DFT results

DFT (r2SCAN) predicts that the ilmenite cadmium titanate (01-12) surface (R-3) (remark: on (01−12), nearest to Cd and O) has an activation barrier Ea for dissociative adsorption of H₂(g) calculated with the r2SCAN functional of 0.05 eV, an Ea(H₂* dissociation, r2SCAN) of 0.19 eV and an energy of the H₂ dissociation transition state with the r2SCAN functional of 0.05 eV.
DFT (r2SCAN) predicts that WGe (P2₁3) has a K0 of 224 GPa.
r²SCAN+U gives Ni2GeO4 (Fd-3m) an E_f of -1.59 eV per atom.
hybrid DFT (HSE06) predicts that rhodochrosite (MnCO3) (R-3c) has a calculated Eg (direct) of 5.66 eV, a density of 3.68 g/cm³ and a ΔE vs. competing phases of -159 meV per atom. In the lab, it shows a density of 3.6 g/cm³ (rhodochrosite, mean specific gravity of gem material).
SCAN gives SrHfO3 (Pnma) a magnetization M of 0.00 Bohr magnetons per atom.
r²SCANh gives CaTi4N6 (Cmcm) a calculated band-gap energy of 1.12 eV.
r²SCAN+U gives MoO₅P (P4/n) (remark: the magnetic order is undecided) a magnetization M of 0.14 Bohr magnetons per atom.
r²SCANh predicts that Mo₇Zr₄SeO₃₂ (P1) has a volume per atom of 12.9 Å³ per atom.
hybrid DFT (HSE06) gives CaSb2O6 (P42/mnm) a calculated Eg (direct) of 2.74 eV, a density of 5.67 g/cm³ and a ΔE vs. competing phases of 121 meV per atom.
DFT (r2SCAN) gives the Pt₃Ge (101) surface (I4/mcm) a H adsorption energy (r2SCAN) of -0.61 eV, a S adsorption energy (r2SCAN) of -1.584 eV and a hydrogen adsorption energy minus sulfur adsorption energy with the r2SCAN meta-GGA functional of 0.97 eV.
DFT (r2SCAN) predicts that Pr5Ni19 (R-3m) (remark: 4f moments left out; the magnetic order is undecided) has a magnetization M of 0.21 Bohr magnetons per atom.
hybrid DFT (HSE06) predicts that a neutral vacancy on the selenium sublattice in CdMg₂Se₃ (Cc) (Se-rich conditions) has a defect formation energy of 3.47 eV.
r²SCAN, with faces that a learned potential relaxed and DFT didn't predicts that LN-type zinc metastannate (face: (0 1 2)) has a 5 nm particle formation energy from slabs optimized with a machine learning potential rather than DFT of -1.585 eV per atom.
a fit to the RPA's screening (on r²SCAN's bands) gives tetragonal silicon disulfide a screening parameter of 1.22 Å⁻¹.
DFT (r2SCAN) predicts that AgY₄S₂ (Cmcm) has an E_f of -1.41 eV per atom.
r²SCAN+rVV10 predicts that Mn3(PO4)2 (P21/c) has a modulus of rigidity of 37 GPa and a tensile modulus of 99 GPa.
the study of a defect (r²SCAN, against HSE06's band edges, with one trapped carrier's self-interaction removed) predicts that boron substituting for carbon in 3C-silicon carbide (F-43m) has a defect formation energy at mid-gap under the most favorable growth conditions of 1.88 eV.
DFT (LDA) predicts that NaLi6Au5 (Immm) (compare: mixture) has a volume in the local-density approximation of 14.42 Å³ per atom and an E_form calculated within the LDA of -0.475 eV per atom.
DFT (r2SCAN) predicts that IrS₄ (C2/m) has a magnetization M of 0.00 Bohr magnetons per atom.
DFT (r2SCAN) gives Sc5Ni4Ge6 (Immm) a volume per atom of 16.1 Å³ per atom.
DFT (r2SCAN) gives Cd₇Dy₂ (P-3m1) a volume per atom of 22.6 Å³ per atom.
hybrid DFT (HSE06) gives AgZn2GaSe4 (I-42m) a calculated band-gap energy of 1.84 eV.
DFT (r2SCAN) predicts that a neutral N vacancy in Ba3Ga3N5 (C2/c) has a net magnetic moment of the vacancy supercell relative to the pristine supercell of 1 μB.
DFT (r2SCAN) predicts that MnNi2 (Cmmm) (elements: metals) has a minimum site-exchange energy of two unlike atoms of 0.43 eV.